Calculated properties

When a Σ17(334) grain boundary in Mo with S at interstitial sites 1 and 3 is calculated with PET-MAD (a learned potential), the GB segregation energy E$_{seg}$ per defect is -2.04 eV, the boundary energy γ is -0.452 J/m2 and the grain boundary expansion is 0.918 Å.
We ran PET-MAD (a learned potential, grain ang: 16) on a Σ9(221) grain boundary in Cu with S for its tight atom and found that its GB segregation energy E$_{seg}$ per defect is -0.254 eV, its boundary energy γ is 0.656 J/m2 and its grain boundary expansion is 1.03 Å.